Q: What does rev-vdW-DF2 give for monoclinic AgRhIrCa2 (Cm, monoclinic) (remark: doubtful: it includes the strain energy of another functional's geometry)?
A: The ΔH_mix relative to Ca2Rh2Ag (Immm) and Ca2Ir2Ag (Immm) is 11.66 meV per atom.